ThCr2Si2-type BaRh₂As₂ / optB88-vdW / density of states N(E) averaged over approximately EF ± 0.4 eV: 0.611 states/eV per atom
TaWO4 (space group P-421m) / WC / density of states N(E) averaged over approximately EF ± 0.4 eV: 0.378 states/eV per atom
MgCu (space group P4mm, no. 99) / DFT (PBEsol) / density of states N(E) averaged over approximately EF ± 0.4 eV: 0.313 states/eV per atom
CoAuCu₂Sn₄ (space group P3m1, no. 156), In substitutional on Sn (InSn) (next to 3 Co and 3 Cu), doped with 25% indium / WC / density of states N(E) averaged over approximately EF ± 0.4 eV: 0.531 states/eV per atom